Relaxed structures from a DFT study of these cases, among others:
- the reaction HF(g) → HF(surface, split or whole) on AlN(0001), with three F for every four top Al atoms, after adsorbing 1.0 HF per nm²
- the removal of one surface atom as AlF3(g) on AlN(0001), with three F for every four top Al atoms, after adsorbing 1.0 HF per nm²
- the reaction HF(g) → HF(surface, split or whole) on AlN(0001), with three F for every four top Al atoms, after adsorbing 2.0 HF per nm²
- the removal of one surface atom as AlF3(g) on AlN(0001), with three F for every four top Al atoms, after adsorbing 2.0 HF per nm²
- the reaction HF(g) → HF(surface, split or whole) on AlN(0001), with three F for every four top Al atoms, after adsorbing 4.0 HF per nm²
- the removal of one surface atom as AlF3(g) on AlN(0001), with three F for every four top Al atoms, after adsorbing 4.0 HF per nm²
- the removal of one surface atom as NH3(g) on AlN(0001), with three F for every four top Al atoms, after adsorbing 4.0 HF per nm²
- the reaction HF(g) → HF(surface, split or whole) on AlN(0001), with three F for every four top Al atoms, after adsorbing 6.0 HF per nm²

They can include metastable forms and reference structures, such as a clean host or a free molecule. Learned potentials proposed many of the starting structures, and made any amorphous part.

The surface at one coverage (Al48F15H15N48), relaxed in r2SCAN+rVV10 with the first 57 atoms held:
126
Lattice="10.7517 0 0 -5.3759 9.3113 0 0 0 30" pbc="T T F"
H 1.787 0.009 2
H -0.885 1.552 2
H 1.787 3.095 2
H 7.163 3.113 2
H 4.49 4.656 2
H 1.787 6.216 2
H 7.163 6.198 2
H -0.885 7.759 2
H 1.787 9.302 2
N 7.169 0.002 3.022
N 4.48 1.552 3.022
N 9.854 1.552 3.023
N 1.793 3.105 3.023
N 7.169 3.102 3.022
N -0.896 4.656 3.022
N 4.478 4.656 3.023
N -3.583 6.209 3.022
N 1.793 6.206 3.023
N -0.898 7.759 3.023
N 4.48 7.759 3.022
N -3.583 9.309 3.023
Al 3.621 0.064 3.586
Al 0.896 1.552 3.617
Al 6.198 1.552 3.586
Al 3.621 3.04 3.586
Al -1.755 3.167 3.586
Al 0.823 4.656 3.586
Al 6.272 4.656 3.617
Al -1.755 6.144 3.586
Al 3.621 6.271 3.586
Al 0.896 7.759 3.617
Al 6.198 7.759 3.586
Al 3.621 9.248 3.586
N 3.584 0 5.481
N 8.96 0 5.481
N 0.896 1.552 5.481
N 6.272 1.552 5.481
N -1.792 3.104 5.481
N 3.584 3.104 5.481
N 0.896 4.656 5.481
N 6.272 4.656 5.481
N -1.792 6.207 5.481
N 3.584 6.207 5.481
N -4.48 7.759 5.481
N 0.896 7.759 5.481
Al 1.792 0 6.069
Al 7.168 0 6.069
Al -0.896 1.552 6.069
Al 4.48 1.552 6.069
Al 1.792 3.104 6.069
Al 7.168 3.104 6.069
Al -0.896 4.656 6.069
Al 4.48 4.656 6.069
Al -3.584 6.207 6.069
Al 1.792 6.207 6.069
Al -0.896 7.759 6.069
Al 4.48 7.759 6.069
N 1.8 0.017 7.931
N 9.865 1.533 7.944
N 1.784 3.097 7.948
N 1.795 6.223 7.929
N 7.158 6.197 7.937
N 4.483 7.757 7.95
N 1.806 9.308 7.945
N 4.484 1.552 7.973
N 7.172 3.119 7.975
N -0.919 4.651 7.958
N 4.484 4.66 7.967
N -0.903 7.755 7.964
Al 6.295 1.546 8.522
Al -1.772 3.081 8.49
Al -4.463 7.774 8.545
Al 0.899 1.54 8.59
Al 3.571 3.12 8.57
Al 0.884 4.677 8.584
Al 6.266 4.674 8.597
Al -1.82 6.197 8.568
Al 3.577 6.219 8.593
Al 0.905 7.755 8.552
Al -1.814 9.307 8.579
Al 3.6 9.295 8.6
F 9.004 2.816 10.223
N 6.277 1.445 10.405
N 0.955 4.71 10.38
N -4.403 7.826 10.36
N 0.902 7.761 10.427
N 0.914 1.564 10.465
N 3.579 3.1 10.477
N 6.207 4.761 10.512
N 3.592 6.249 10.484
N -1.89 6.273 10.466
N -1.782 9.308 10.489
N 3.603 9.271 10.493
H 6.799 2.215 10.819
H -1.348 5.448 10.756
Al 4.497 1.543 10.928
Al 1.695 3.184 10.904
H 6.787 4.017 10.896
Al 1.769 6.187 11.032
Al -0.862 7.765 10.957
Al 4.415 4.702 11.145
Al 4.637 7.75 11.107
Al 1.838 9.239 11.081
Al 1.78 0.016 11.264
Al -0.769 1.359 11.266
Al 7.052 6.339 11.261
F 5.363 6.57 12.349
F -5.333 9.236 12.305
F -1.093 2.336 12.595
F -3.075 7.76 12.578
F 7.166 0.029 12.741
F 2.427 1.032 12.75
F 4.702 1.762 12.689
F 1.81 3.34 12.702
F 1.775 6.186 12.729
F -0.72 7.523 12.729
F 4.156 4.153 12.844
F -3.029 5.439 12.769
Al 3.261 2.576 13.371
H -0.839 4.262 13.492
H 0.304 5.443 13.619
Al -1.963 6.585 13.614
N -0.634 5.161 13.939
H -0.557 4.97 14.936
F 3.251 2.584 14.999
F -2.335 7.078 15.129

The surface at one coverage (Al48F17H17N48), relaxed in r2SCAN+rVV10 with the first 57 atoms held:
130
Lattice="10.7517 0 0 -5.3759 9.3113 0 0 0 30" pbc="T T F"
H 1.787 0.009 2
H -0.885 1.552 2
H 1.787 3.095 2
H 7.163 3.113 2
H 4.49 4.656 2
H 1.787 6.216 2
H 7.163 6.198 2
H -0.885 7.759 2
H 1.787 9.302 2
N 7.169 0.002 3.022
N 4.48 1.552 3.022
N 9.854 1.552 3.023
N 1.793 3.105 3.023
N 7.169 3.102 3.022
N -0.896 4.656 3.022
N 4.478 4.656 3.023
N -3.583 6.209 3.022
N 1.793 6.206 3.023
N -0.898 7.759 3.023
N 4.48 7.759 3.022
N -3.583 9.309 3.023
Al 3.621 0.064 3.586
Al 0.896 1.552 3.617
Al 6.198 1.552 3.586
Al 3.621 3.04 3.586
Al -1.755 3.167 3.586
Al 0.823 4.656 3.586
Al 6.272 4.656 3.617
Al -1.755 6.144 3.586
Al 3.621 6.271 3.586
Al 0.896 7.759 3.617
Al 6.198 7.759 3.586
Al 3.621 9.248 3.586
N 3.584 0 5.481
N 8.96 0 5.481
N 0.896 1.552 5.481
N 6.272 1.552 5.481
N -1.792 3.104 5.481
N 3.584 3.104 5.481
N 0.896 4.656 5.481
N 6.272 4.656 5.481
N -1.792 6.207 5.481
N 3.584 6.207 5.481
N -4.48 7.759 5.481
N 0.896 7.759 5.481
Al 1.792 0 6.069
Al 7.168 0 6.069
Al -0.896 1.552 6.069
Al 4.48 1.552 6.069
Al 1.792 3.104 6.069
Al 7.168 3.104 6.069
Al -0.896 4.656 6.069
Al 4.48 4.656 6.069
Al -3.584 6.207 6.069
Al 1.792 6.207 6.069
Al -0.896 7.759 6.069
Al 4.48 7.759 6.069
N 7.174 3.12 7.939
N -0.896 4.657 7.929
N 7.148 6.202 7.942
N -0.871 7.765 7.925
N -3.57 9.303 7.946
N 7.165 0.01 7.965
N -0.887 1.541 7.954
N 4.49 1.55 7.974
N 1.775 3.101 7.95
N 4.483 4.654 7.952
N 1.778 6.21 7.995
N 4.468 7.755 7.952
Al 3.572 3.098 8.513
Al -1.8 6.217 8.484
Al 0.902 1.525 8.576
Al 6.291 1.585 8.574
Al -1.783 3.108 8.572
Al 0.865 4.647 8.571
Al 6.284 4.654 8.572
Al 3.583 6.21 8.551
Al 0.892 7.781 8.586
Al 6.265 7.753 8.628
Al -1.78 9.291 8.562
Al 3.587 9.307 8.593
N -1.8 6.252 10.314
N -1.732 3.111 10.414
N 3.48 3.2 10.387
N -1.815 9.131 10.433
N 8.944 0.008 10.487
N 0.925 1.515 10.467
N 6.455 1.674 10.454
N 0.756 4.524 10.479
N 6.221 4.579 10.486
N 3.702 6.19 10.451
N 6.225 7.808 10.456
N 0.851 7.917 10.509
H -2.768 6.476 10.572
H 3.9 2.393 10.844
H 6.528 5.511 10.797
H 4.024 0.586 10.915
H 5.554 1.705 10.928
H 1.221 5.311 10.92
H 2.801 6.211 10.917
H 1.379 7.147 10.911
Al -0.881 1.568 11.04
Al -3.602 9.235 11.044
Al 7.211 0.103 11.126
Al 1.729 3.047 11.063
Al 4.471 4.619 11.078
Al 4.537 7.795 11.118
Al -1.062 4.756 11.204
Al -0.876 7.595 11.244
Al 7.359 3.266 11.273
F -2.437 4.515 12.328
F -0.298 6.06 12.261
F -0.912 1.734 12.697
F 4.219 7.681 12.742
F 2.031 0.125 12.765
F 6.846 0.263 12.826
F 4.179 1.701 12.76
F 6.751 2.71 12.843
F 2.044 3.129 12.755
F 4.34 4.321 12.763
F -1.13 8.305 12.818
Al 3.401 0.055 14.049
Al 3.526 3.087 13.984
Al 6.288 1.538 14.158
F 5.088 0.334 14.66
F 2.837 1.598 14.724
F 5.159 2.817 14.705
F 2.901 4.277 14.926
F -2.589 8.198 15.015
F 7.563 1.494 15.166

The surface at one coverage (Al48F17H17N48), relaxed in r2SCAN+rVV10 with the first 57 atoms held:
130
Lattice="10.7517 0 0 -5.3759 9.3113 0 0 0 30" pbc="T T F"
H 1.787 0.009 2
H -0.885 1.552 2
H 1.787 3.095 2
H 7.163 3.113 2
H 4.49 4.656 2
H 1.787 6.216 2
H 7.163 6.198 2
H -0.885 7.759 2
H 1.787 9.302 2
N 7.169 0.002 3.022
N 4.48 1.552 3.022
N 9.854 1.552 3.023
N 1.793 3.105 3.023
N 7.169 3.102 3.022
N -0.896 4.656 3.022
N 4.478 4.656 3.023
N -3.583 6.209 3.022
N 1.793 6.206 3.023
N -0.898 7.759 3.023
N 4.48 7.759 3.022
N -3.583 9.309 3.023
Al 3.621 0.064 3.586
Al 0.896 1.552 3.617
Al 6.198 1.552 3.586
Al 3.621 3.04 3.586
Al -1.755 3.167 3.586
Al 0.823 4.656 3.586
Al 6.272 4.656 3.617
Al -1.755 6.144 3.586
Al 3.621 6.271 3.586
Al 0.896 7.759 3.617
Al 6.198 7.759 3.586
Al 3.621 9.248 3.586
N 3.584 0 5.481
N 8.96 0 5.481
N 0.896 1.552 5.481
N 6.272 1.552 5.481
N -1.792 3.104 5.481
N 3.584 3.104 5.481
N 0.896 4.656 5.481
N 6.272 4.656 5.481
N -1.792 6.207 5.481
N 3.584 6.207 5.481
N -4.48 7.759 5.481
N 0.896 7.759 5.481
Al 1.792 0 6.069
Al 7.168 0 6.069
Al -0.896 1.552 6.069
Al 4.48 1.552 6.069
Al 1.792 3.104 6.069
Al 7.168 3.104 6.069
Al -0.896 4.656 6.069
Al 4.48 4.656 6.069
Al -3.584 6.207 6.069
Al 1.792 6.207 6.069
Al -0.896 7.759 6.069
Al 4.48 7.759 6.069
N 1.78 0.018 7.938
N 9.86 1.542 7.941
N 4.473 1.572 7.949
N 4.505 4.633 7.924
N 7.139 6.204 7.937
N 4.492 7.789 7.916
N 1.776 9.279 7.943
N 1.783 3.118 7.976
N 7.181 3.103 7.99
N -0.895 4.651 8
N 1.806 6.207 7.955
N -0.893 7.748 7.961
Al 3.65 6.207 8.441
Al 3.567 0.012 8.508
Al 6.272 1.524 8.527
Al -1.771 3.074 8.523
Al -1.838 6.204 8.542
Al 0.887 1.559 8.603
Al 3.577 3.136 8.608
Al 0.914 4.68 8.635
Al 6.263 4.66 8.609
Al 0.903 7.731 8.623
Al -4.489 7.776 8.583
Al 3.57 9.306 8.582
H 2.705 6.594 10.16
F -1.636 2.852 10.283
N 3.67 6.274 10.28
N 3.56 0.025 10.369
N 8.882 0.01 10.432
N 6.202 1.393 10.391
N -1.968 6.32 10.412
N -4.5 7.827 10.437
N 0.875 1.56 10.485
N 3.576 3.141 10.506
N 0.992 4.696 10.544
N 6.161 4.776 10.481
N 0.851 7.681 10.549
H 6.77 2.158 10.755
H -1.572 5.47 10.815
Al 4.413 1.553 10.932
H 6.688 4.021 10.926
H 0.039 4.57 10.892
Al -0.956 7.811 10.92
Al 1.787 0.013 11.074
Al 1.8 3.085 11.151
Al 6.987 6.309 11.204
Al 4.468 7.775 11.239
Al 1.804 9.198 11.17
Al 9.946 1.285 11.272
Al 4.389 4.748 11.366
Al 1.646 6.186 11.678
F 5.171 6.368 12.297
F 2.724 7.604 12.302
F 7.354 3.006 12.413
F 2.902 5.1 12.414
F 4.974 9.055 12.408
F -1.234 4.667 12.516
F 2.139 0.045 12.703
F 4.65 1.421 12.679
F -1.114 7.737 12.677
F 6.959 0.586 12.795
F 1.605 2.913 12.808
F 5.07 3.79 12.808
F -3.078 6.251 12.849
N -0.991 2.073 13.022
H -1.402 3.004 13.047
F 0.586 6.147 13.074
Al 6.071 2.321 13.294
H -0.04 2.152 13.4
Al -1.294 6.113 13.415
H 9.229 1.464 13.637
F 6.248 2.259 14.913
F -1.38 6.065 15.04

The surface at one coverage (Al48F17H17N48), relaxed in r2SCAN+rVV10 with the first 57 atoms held:
130
Lattice="10.7517 0 0 -5.3759 9.3113 0 0 0 30" pbc="T T F"
H 1.787 0.009 2
H -0.885 1.552 2
H 1.787 3.095 2
H 7.163 3.113 2
H 4.49 4.656 2
H 1.787 6.216 2
H 7.163 6.198 2
H -0.885 7.759 2
H 1.787 9.302 2
N 7.169 0.002 3.022
N 4.48 1.552 3.022
N 9.854 1.552 3.023
N 1.793 3.105 3.023
N 7.169 3.102 3.022
N -0.896 4.656 3.022
N 4.478 4.656 3.023
N -3.583 6.209 3.022
N 1.793 6.206 3.023
N -0.898 7.759 3.023
N 4.48 7.759 3.022
N -3.583 9.309 3.023
Al 3.621 0.064 3.586
Al 0.896 1.552 3.617
Al 6.198 1.552 3.586
Al 3.621 3.04 3.586
Al -1.755 3.167 3.586
Al 0.823 4.656 3.586
Al 6.272 4.656 3.617
Al -1.755 6.144 3.586
Al 3.621 6.271 3.586
Al 0.896 7.759 3.617
Al 6.198 7.759 3.586
Al 3.621 9.248 3.586
N 3.584 0 5.481
N 8.96 0 5.481
N 0.896 1.552 5.481
N 6.272 1.552 5.481
N -1.792 3.104 5.481
N 3.584 3.104 5.481
N 0.896 4.656 5.481
N 6.272 4.656 5.481
N -1.792 6.207 5.481
N 3.584 6.207 5.481
N -4.48 7.759 5.481
N 0.896 7.759 5.481
Al 1.792 0 6.069
Al 7.168 0 6.069
Al -0.896 1.552 6.069
Al 4.48 1.552 6.069
Al 1.792 3.104 6.069
Al 7.168 3.104 6.069
Al -0.896 4.656 6.069
Al 4.48 4.656 6.069
Al -3.584 6.207 6.069
Al 1.792 6.207 6.069
Al -0.896 7.759 6.069
Al 4.48 7.759 6.069
N 7.154 0 7.926
N -0.875 1.563 7.907
N 1.784 3.106 7.944
N 4.484 7.758 7.932
N -3.59 9.304 7.943
N 4.477 1.555 7.971
N 7.168 3.098 7.976
N -0.894 4.651 7.976
N 4.482 4.657 7.961
N 1.794 6.218 7.962
N 7.16 6.202 7.954
N -0.885 7.752 7.974
Al 8.96 0.018 8.514
Al 8.973 3.077 8.475
Al -1.802 6.199 8.543
Al 0.896 1.547 8.585
Al 6.279 1.526 8.586
Al 3.559 3.113 8.589
Al 0.915 4.659 8.578
Al 6.267 4.652 8.567
Al 3.592 6.228 8.587
Al 0.927 7.777 8.618
Al 6.254 7.766 8.584
Al -1.811 9.308 8.559
F 9.016 2.953 10.215
N 8.961 0.089 10.297
N 0.902 1.523 10.423
N -1.87 6.28 10.445
N -1.824 9.29 10.45
N 6.205 1.43 10.488
N 3.524 3.119 10.475
N 1.036 4.685 10.469
N 6.22 4.74 10.463
N 3.619 6.255 10.466
N 0.922 7.805 10.519
N 6.237 7.769 10.475
H 6.702 2.235 10.863
H 6.751 3.981 10.888
H 0.107 4.688 10.886
H -1.485 5.434 10.864
Al 4.402 1.562 10.986
Al -0.87 7.786 10.959
Al 1.716 0.01 11.111
Al 4.409 4.675 11.073
Al 1.864 6.301 11.146
Al 7.097 6.276 11.118
Al 4.409 7.941 11.087
Al 1.647 3.042 11.191
Al 7.355 0.047 11.302
Al 9.872 1.468 11.315
F -0.223 2.861 12.205
F 8.295 1.417 12.268
F 3.027 7.976 12.325
F 5.182 9.293 12.29
F 4.356 1.596 12.727
F 2.28 0.254 12.772
F 4.423 4.768 12.751
F 1.455 6.001 12.784
F -3.564 6.284 12.78
F -0.941 7.624 12.76
F 2.176 2.83 12.87
F 0.992 9.277 12.979
Al 2.926 1.556 14.016
Al -0.074 8.446 14.025
H 2.367 5.49 14.137
F 4.1 0.144 14.674
H 3.853 5.812 14.78
F 3.756 2.76 14.914
H 3.259 4.262 14.934
N 2.998 5.283 14.929
F 1.642 1.23 15.02
F 0.668 7.519 15.149
H 2.551 5.564 15.795
